DFT results

When ZnSiAs2 (Pna21) is calculated with PET-OMAD-S (machine-learned potential), the volume per atom is 21.4 Å³/atom.

When Na3GaI4 (I4/mmm) (+1.5% uniaxial strain along [110]) is calculated with DFT (PBEsol), the volume per atom is 33.2 Å³/atom.

We ran PET-OMat-S (machine-learned potential) on TiMoTaC3 (P3m1) (at 12 GPa) and found that its volume per atom is 10.2 Å³/atom.

We ran DFT (PBEsol) on monoclinic ZnCd$_{3}$Mg$_{2}$Se$_{6}$ (P2/m, No. 10) and found that its E$_{f}$ is -0.69 eV per atom.

We ran DFT (PBEsol) on tetragonal PdPt$_{2}$Ni$_{2}$Ru (P4/mmm, No. 123) ((001) biaxial strain, ε$_{∥}$ = +2%, ε$_{⊥}$ = 0) and found that its computed E$_{gap}$ is 0.00 eV.

We ran DFT (r2SCAN) on tetragonal Zr$_{5}$S$_{4}$ (I4/m, No. 87) (P = 10 GPa) and found that its relative change in volume ΔV/V$_{0}$ is -8.669 %.

We ran DFT (r2SCAN) on orthorhombic Ni$_{6}$CrW (Pmm2, No. 25) (uniaxial strain ∥ [010]: +2%, transverse dimensions constant) and found that its density of states within about 0.4 eV of the Fermi energy is 0.869 states/eV per atom and its largest atomic spin magnetic moment is 2.736 Bohr magnetons.

We ran DFT-LDA on monoclinic Bi$_{3}$SbS$_{3}$ (P2$_{1}$/m, No. 11) (biaxially strained by -2% in the (100) plane) and found that its average electron effective mass is 0.38 m_e.

When monoclinic WMoNb$_{2}$Se$_{8}$ (Pm, No. 6) (biaxially strained by -1% in the (001) plane) is calculated with r2SCAN+D3(BJ), the density of states within about 0.4 eV of the Fermi energy is 0.379 states/eV per atom, the energy difference ΔE with respect to the unstrained lattice is 3.295 meV per atom and the average in-plane stress (tensile positive) is -2.259 GPa.

We ran r2SCAN+D3(BJ) on C5H5NO (P41212) (at 4 GPa) and found that its harmonic mean of the directional hole effective masses is 2.456 m_e.

We ran hybrid DFT (HSE06) on orthorhombic SnSrBaO$_{4}$ (Cmc2$_{1}$, No. 36) and found that its computed E$_{gap}$ is 4.44 eV.

When monoclinic dicopper telluride (C2/m, No. 12) is calculated with rVV10, the E$_{f}$ is 0.00 eV per atom. In the lab, Cu2Te (phase not stated) shows a formation enthalpy of -10 kcal/mol (298 K).